Computed values

Calculations on EuCo2Ge2 in I4/mmm with r2SCAN yield a mean atomic volume of 16.5 Å³/atom.
Calculations on monoclinic Cd3ZnS3Te in Pm with HSE06 yield a mean atomic volume of 26.3 Å³/atom.
With PBEsol, we obtain for tetragonal CeTaSbO in P4/nmm a mean atomic volume of 19.4 Å³/atom.
With LDA, we obtain for In2Al2AsP3 in P3m1 a mean atomic volume of 23.0 Å³/atom.
Calculations on SrAl2GaGe in Imm2 with r2SCAN yield a mean atomic volume of 21.9 Å³/atom.
Calculations on rhombohedral Pb4SSe2Te in R3m (under biaxial strain of +1.5% in the (11-20) plane) with r2SCAN yield a mean atomic volume of 30.6 Å³/atom.
With r2SCAN+D3(BJ), we obtain for tetragonal K2PCl5 in I4mm a mean atomic volume of 27.1 Å³/atom.
With LDA, we obtain for CuNiGaAl in P4mm a mean atomic volume of 12.0 Å³/atom.